DFT results

crystal & space group & system & method & remark & result \\
\hline
Al2O3 & R-3c & F migration by the vacancy mechanism, corundum, on O's site, paired with a vacancy of O, charge +3 & HSE06 & The guest and the vacancy have formal charges of one sign, so they may repel, and be kept together only by the definition & barrier to long-range migration in three dimensions 1.50 eV; highest transition state energy for dopant hopping 1.50 eV \\
monoclinic ZrO$_2$ & - & diffusion of interstitial Ag, 1+ charge state & r2SCAN & - & barrier to long-range migration in three dimensions 2.33 eV \\
SnO2 & P42/mnm & Ga migration by the interstitial mechanism, rutile, charge +3 & r2SCAN & - & migration energy along [0 0 1] 0.14 eV; upper bound for the barrier height of long-range 3-D migration 2.01 eV \\
In2O3 & - & Au migration by the interstitial mechanism, bixbyite, charge +1 & CCSD(T) embedded in RPA+ & this method missed its lab check & E$_{mig}$ for diffusion in three dimensions 0.95 eV \\
ZrSiO4 & - & Ti migration by the interstitial mechanism, zircon-type, charge +2, unpaired electrons: 2 & RPA+ on r²SCAN's orbitals & this method missed its lab check & migration energy along the [0 0 1] direction 0.34 eV \\
SiC & P63mc & Ga migration by the vacancy mechanism, 4H, on Si's site, paired with a vacancy of Si, charge -1, unpaired electrons: 2 & HSE06 & - & migration energy in the (0 0 1) plane 5.45 eV; highest transition state energy for dopant hopping 4.48 eV \\
zinc-blende ZnS & - & diffusion of interstitial La, 3+ charge state & r2SCAN & this method missed its lab check & E$_{mig}$ for diffusion in three dimensions 0.90 eV \\
GeO2 & - & K migration by the interstitial mechanism, α-quartz, charge +1 & r2SCAN & this method missed its lab check & migration energy along the [0 0 1] direction 0.24 eV \\